Formula  Space group  Theory  Remark  E_form [eV atom⁻¹]
Ge1 O4 Sn1  I-4m2, no. 119  MACE-MPA-0 (machine-learned potential)  -  -1.71
Ge2 Nb1 Si2 Ta1 Ti2  Pmm2, no. 25  PET-OMat-S (machine-learned potential)  -  -0.37
Hf1 N2 O1 Si1  Cm, no. 8  GGA-PBEsol  doubtful: it includes the strain energy of another functional's geometry  -1.89
NaLi2Sc3N3Cl3  Cm  PET-MAD-S 1.6 (machine-learned potential)  -  -1.85